DFT results

In experiments on TiS3 (P21/m), the density is 3.25 g/cm³ (x-ray). Within vdW-DF-cx, TiS3 (titanium trisulfide) (space group No. 11) is found to have a crystallographic density Dx of 3.32 g/cm3 and an E_hull (compound itself excluded from the hull) of -53 meV/atom.
W3B (space group No. 63) (treated as non-magnetic) was studied in r2SCAN meta-GGA, where its crystallographic density Dx equals 17.69 g/cm3 and its density of states at the Fermi level equals 0.398 per eV per atom.
In experiments on SiO2 (P41212), the density is 2.3 g/cm³ (cristobalite, tetragonal) and the cohesive energy is 6.377 eV per atom (α-cristobalite, 0 K). Within r²SCAN+rVV10, α-cristobalite silica (space group No. 92) is found to have a crystallographic density Dx of 2.47 g/cm3, an E_hull (compound itself excluded from the hull) of 16 meV/atom and an E_coh per atom of 6.54 eV/atom.
Within r2SCAN meta-GGA, ordered Ba0.75Ca0.25Tb2PdO5 (space group No. 87) is found to have a crystallographic density Dx of 8.25 g/cm3.
NbO(PO4) (space group P4/n) was studied in r²SCAN+rVV10, where its crystallographic density Dx equals 4.11 g/cm3, its E_hull (compound itself excluded from the hull) equals -51 meV/atom and its E_coh per atom equals 6.24 eV/atom.
Pb2PdBr6 (space group No. 14) was studied in r²SCAN+rVV10, where its crystallographic density Dx equals 6.35 g/cm3 and its E_coh per atom equals 3.01 eV/atom.
Within r2SCAN meta-GGA, Nb8AsSe (space group Amm2) is found to have a crystallographic density Dx of 8.34 g/cm3, an E_hull (compound itself excluded from the hull) of 110 meV/atom, an E_coh per atom of 5.97 eV/atom and a density of states at the Fermi level of 0.47 per eV per atom.
Experimentally, LaCoAl4 (Pmma) has a density of 4.61 g/cm³ (orthorhombic). Within r2SCAN meta-GGA, LaCoAl4 (space group No. 51) is found to have a crystallographic density Dx of 4.68 g/cm3, an E_hull (compound itself excluded from the hull) of -3 meV/atom, an E_coh per atom of 4.34 eV/atom and a density of states at the Fermi level of 0.20 per eV per atom.
AuAs4 (space group No. 14) was studied in r2SCAN meta-GGA, where its crystallographic density Dx equals 7.30 g/cm3, its E_hull (compound itself excluded from the hull) equals 46 meV/atom, its E_coh per atom equals 2.96 eV/atom and its density of states at the Fermi level equals 0.27 per eV per atom.
Within r2SCAN meta-GGA, LaCoNi (space group No. 74) is found to have a crystallographic density Dx of 8.61 g/cm3, an E_hull (compound itself excluded from the hull) of 88 meV/atom, an E_coh per atom of 4.52 eV/atom and a density of states at the Fermi level of 0.48 per eV per atom.
Experimentally, ThAl2 (P6/mmm) has a density of 6.85 g/cm³ (AlB2 type, powder, X-ray density). Within r2SCAN meta-GGA, AlB2-type ThAl2 is found to have a crystallographic density Dx of 6.76 g/cm3, an E_coh per atom of 4.88 eV/atom and a density of states at the Fermi level of 0.14 per eV per atom.
Within r2SCAN meta-GGA, LuRhCu4 (space group F-43m) is found to have a crystallographic density Dx of 10.72 g/cm3, an E_hull (compound itself excluded from the hull) of 47 meV/atom, an E_coh per atom of 4.52 eV/atom and a density of states at the Fermi level of 0.52 per eV per atom.